Computed values

## clean Ag(111), ordered monolayer of the alcohol C4H10O (R-OH → RO* + ½ H2, R = butyl), areal density 3.97 nm⁻², 2-molecule supercell
optB88-vdW on rev-vdW-DF2 geometries results
remark: not checked against measurements; noisy by about 0.05 eV
bare-surface work function Φ$_0$: 4.78 eV